Calculations on Ta3TiV2Cu2 (space group Pmm2) with DFT-PBEsol yield a DOS near EF (about ±0.4 eV) of 1.144 states/eV per atom, a spin polarization near EF of 4.47 %, a maximum phonon frequency at Γ (simulation cell) of 340.6 cm⁻¹, a largest local magnetic moment (spin contribution) of 0.283 μ_B and a mixing energy relative to Ti2VCu and Ta2VCu in the P42/mmc structure of -13.63 meV per atom. With PBEsol+SOC, we obtain for AlFeO4 (space group P2_1/c, #14) (remark: not the ground state) a DOS near EF (about ±0.4 eV) of 0.345 states/eV per atom, a largest local magnetic moment (spin contribution) of 2.044 μ_B and a highest atom-resolved orbital moment mL in absolute value of 0.003 μ_B.